Simulation summary

formula	case	method	remark	jump distance [Å]	greatest start-to-end displacement of an atom of the glass matrix in the activated hop [Å]	energy barrier for that single jump from its higher-energy side at coarser settings [eV]	barrier height of that single hop above the lower of its two minima, at coarser numerical settings [eV]
amorphous SiO2 network	one Xe atom, closest guest–host pair Xe···O at 2.79 Å, in one cell's bottleneck, bounded by a ring of 8 Si plus 8 O and centred 2.06 Å from the nearest atom of the glass without the guest	r2SCAN+rVV10	a learned potential made the glass	7.2	0.6	1.48	2.74
fluorosilicate glass (SiOF) with 7% F (modelled as Si36F8O68)	one He atom, at one cell's bottleneck, in a ring of 8 Si and 8 O atoms, centred 2.41 Å from the nearest atom of the undisturbed glass, closest contact He to O 2.52 Å	r2SCAN+rVV10	the glass is a bond-switching model	3.6	0.0	0.07	0.10
SiOCN glass (H atomic fraction 11%, model stoichiometry Si40O40N18C10H14)	one CH4 molecule, at one cell's bottleneck, in a ring of 8 Si, 1 C, 2 N and 5 O atoms, centred 2.04 Å from the nearest atom of the undisturbed glass, closest contact H to H 1.89 Å	r2SCAN+rVV10	the glass is a bond-switching model	4.9	0.1	0.77	0.80
porous organosilicate glass (SiCOH) with two methyl groups to three Si (modelled as Si27C18O45H54)	one CO2 molecule, at one cell's bottleneck, centred 2.64 Å from the nearest atom of the undisturbed glass, closest contact C to H 2.75 Å	r2SCAN+rVV10	the glass is a bond-switching model; one of the path's saddles is unconfirmed, so the barrier may be too low; a lower path may be missing	2.8	0.3	0.04	0.08
OH-containing amorphous SiO2 (OH/Si molar ratio 1/6, cell composition Si36O75H6)	one N2 molecule, at the limiting aperture of a single model cell, centered 0.96 Å from the closest atom of the undeformed glass, with a nearest contact of 2.12 Å from diffusant N to network H	r2SCAN+rVV10	the glass is a bond-switching model; the barrier is only a lower bound for its path	2.8	3.1	0.11	0.69
hydrogenated amorphous silicon nitride (SiN:H) with 20% H (modelled as Si44N62H26)	one H2 molecule, at one cell's bottleneck, in a ring of 10 Si and 10 N atoms, centred 1.52 Å from the nearest atom of the undisturbed glass, closest contact H to H 1.73 Å	r2SCAN+rVV10	the glass is a bond-switching model	4.4	0.1	0.52	0.65
BPSG (Si28B6P4O75 model, Si:B:P = 14:3:2)	one CH4 molecule, in the ring of 4 Si, 1 B, 2 P and 7 O atoms forming one cell's bottleneck, centered 1.94 Å from the closest atom of the undeformed glass, with a closest contact of 2.14 Å between H and O	r2SCAN+rVV10	the glass is a bond-switching model	5.0	1.3	1.67	1.71
silicon oxycarbide (amorphous, 9 at% C, 0 at% H, model formula Si42C10O64)	one CO molecule, at the bottleneck of one cell, ring of 6 Si, 1 C and 5 O atoms, centered 1.78 Å from the nearest atom of the unperturbed glass, shortest contact C–O 2.30 Å	r2SCAN+rVV10	the glass is a bond-switching model; for the intact gas, which may also react with the glass	7.5	0.1	2.70	2.82